First-principles data

Pd6Ga8Al in R-3, neutral Ga interstitial, 30-atom cell by DFT (r2SCAN) → density of states N(E) averaged over approximately EF ± 0.4 eV 0.248 states/eV per atom